Calculated properties

1. Cs₃Ag₂Cl₂Br₃ (space group I4/mmm), uniaxial [110] strain of +2%: CHGNet 0.3.0 (machine-learned potential) strain energy per atom 0.980 meV/atom, σ_uniaxial (tensile > 0) 0.395 GPa
2. MoCo2B4 (space group Immm): optB88-vdW heat of formation -0.4 eV/atom